Computed values

## solid Al2(C17H32N3)2(OMe)2(Me)2 (C17H32N3 has SMILES CCN(CC)C(=NC1CCCCC1)[N-]C1CCCCC1), crystal of discrete molecules packed in C2/c, 2 f.u. in the primitive cell
rev-vdW-DF2 results
mean r(Al–N): 2.005 Å
mean r(Al–O): 1.890 Å
mean r(Al–C): 1.987 Å
intermolecular d_min(H···H): 2.08 Å
min. intermol. C-H dist.: 2.76 Å
intermolecular d_min(C···C): 3.40 Å